Computed values

La5Si3C (space group P63/mcm) by r2SCAN => L* value 74, a* -1, CIELAB yellow-blue coordinate b* 1, C*ab 1
Au4Zn3Ga (space group I4/mmm) by r2SCAN => L* value 88, a* 1, CIELAB yellow-blue coordinate b* 1, C*ab 1
Mg4MnNb3N8 (space group R-3m) by r2SCAN => L* value 54, a* 10, CIELAB yellow-blue coordinate b* -10, C*ab 14
LaNi3Cu2 (space group Cmmm) by r2SCAN => L* value 83, a* 1, CIELAB yellow-blue coordinate b* 3, C*ab 3
MgHfRuRh (space group F-43m) by r2SCAN => L* value 72, a* 12, CIELAB yellow-blue coordinate b* 2, C*ab 12
LaPdPt2Ga2 (space group Cmmm) by r2SCAN => L* value 80, a* -4, CIELAB yellow-blue coordinate b* 12, C*ab 13
K3Pd3P2 (space group R-3m) by r2SCAN => L* value 62, a* 0.00, CIELAB yellow-blue coordinate b* 26, C*ab 26
Cs5Pb2S4 (space group C2/m) by r2SCAN+rVV10 => L* value 49, a* 1, CIELAB yellow-blue coordinate b* 0.00, C*ab 1